We ran HSE06 on a (100)-oriented surface of Ba2CdP2 [#36] (4.4 Å film) and found that its calculated band gap is 1.52 eV. We ran PBEsol+DMFT on OSn2Ti6 [#164] and found that its calculated band gap is 0.00 eV.